With BEEF-vdW, we obtain for Ba3Ag2Zn4 in C2/m (remark: doubtful: it includes the strain energy of another functional's geometry) a formation energy of -0.3 eV atom⁻¹. With rMS-RPBEl, we obtain for the (10-10) surface of Pd6Ge2As in P-62m (5.9 Å film) a workfunction of 4.4 eV.